Computed values

Within CCSD(T)//PBE0-D3(BJ), the gas-phase reaction CH3CH(CH3)NCHCH3 → CH3CHCH2 + CH3CHNH (remark: the same calculation in ωB97M-V missed its lab check on main-group barriers) is found to have an activation enthalpy at 298 K (one step) of 277.9 kJ/mol.
the gas-phase reaction MoCl5 + HOSiH2OSiH2OH → Mo(OSiH2OSiH2OH)Cl4 + HCl (path: proton relay through the neighboring OH; second reactant: a molecular model of a pair of neighbouring silanols; surface modeled: silica) was studied in PW6B95-D3(BJ)//ωB97X-D3(BJ) (remark: not checked against measurements; the direct proton transfer may be lower), where its activation enthalpy at 298 K (from separated reactants, doublet path) equals -18.3 kJ/mol.